Computed values

Formula; Space group; System; Functional; Result
Lu₇MgW₄O₂₄; P1; -; r2SCAN+U; K0 168 GPa
Y₅Au₂Bi; I4/mcm; -; r2SCAN+rVV10; E_f -0.81 eV/atom
Cd₅(SH)S₄Cl; Pmn2₁; (010) face, against: Si; HSE06, as a correction to r2SCAN+rVV10; "ionization energy I from DFT-HSE06 8.13 eV; E_vac − EC (HSE06) 5.71 eV"
Ca6BeTh6F30; R-3; -; r2SCAN+rVV10; E_f -4.11 eV/atom
TaNiGa; Pnma; neutral missing Ni atom (VNi); r2SCAN meta-GGA; change in net spin moment caused by a single vacancy 0.00 μB
Sc₂TaN₃; P6₃/mmc; -; r2SCAN meta-GGA; K0 266 GPa
Rb₄Y₂CdHfO₈; P312; -; r2SCAN+rVV10; E_f -2.69 eV/atom
YCu₄Al₈; I4/mmm; -; r2SCAN meta-GGA; "shear modulus 73 GPa; elastic modulus (E) 180 GPa"
ThGeO; Cmcm; (021) face; r2SCAN meta-GGA; adsorption energy of the undissociated NH₃ molecule with the r²SCAN meta-GGA -1.04 eV
Ni3Al2Ge2; R-3m; -; DFT (PBEsol); "shear modulus 39 GPa; elastic modulus (E) 108 GPa"
PrCoGe2; Cmcm; (131) surface; RPBE; C adsorption energy (RPBE) 3.12 eV
BaRh₂SiAs; Cmcm; -; r2SCAN meta-GGA; E_f -0.94 eV/atom
NaTiW₃Si₈N₁₆; P6̄m2; -; r2SCAN+rVV10; E_f -1.20 eV/atom
GaAl₃Sb₂As₂; C2; -; r2SCAN+rVV10; "shear modulus 38 GPa; elastic modulus (E) 97 GPa"
MnWSb₇(BF₄)₇F₃₆; Cmm2; (010) face; r2SCAN+rVV10; specific surface energy 0.03 J/m2
Na2GaAlS4; I-42m; (110) surface; r2SCAN meta-GGA; ionization potential (IP) 4.53 eV